DFT results

| Formula | Symmetry | Method | Remark | Highest zone-center phonon frequency [cm-1] |
|---|---|---|---|---|
| Be2Sn2P3Bi | C2 | PET-OMAD-S (machine-learned potential) | without LO-TO splitting | 583 |
| CoRuMo2 | P4/mmm | MACE-MPA-0 (machine-learned potential) | without LO-TO splitting | 182 |
| AlRhIrMg | F-43m | PBEsol | without LO-TO splitting | 357 |
| CdCu2SiO4 | Ama2 | PBEsol | without LO-TO splitting | 900 |